When cubic KMgF₃(100) covered by tetragonal MgF₂(110) is calculated with r2SCAN+rVV10 with HSE06 band edges, the VBM of MgF₂ relative to KMgF₃ is -0.288 eV and the CBM of MgF₂ relative to KMgF₃ is -0.454 eV.

When cubic GaP(110) covered by cubic CeO₂(110) is calculated with r2SCAN+rVV10 with HSE06 band edges, the VBM of CeO₂ relative to GaP is -2.58 eV and the CBM of CeO₂ relative to GaP is -1.32 eV.

We ran r2SCAN with hybrid band edges on Sc₂O₃ on a GaN substrate (remark: a learned potential made the glass) and found that its hole barrier height is 1.07 eV. As measured, the interface of GaN with Sc2O3 has a valence band offset of 0.8 eV (GaN's edge is the higher, pulsed laser deposited film, XPS).

When delafossite CuCrO₂(1-102) covered by cubic BaZrO₃(100) is calculated with r2SCAN+rVV10 with HSE06 band edges, the VBM of BaZrO₃ relative to CuCrO₂ is -1.83 eV and the CBM of BaZrO₃ relative to CuCrO₂ is -0.411 eV.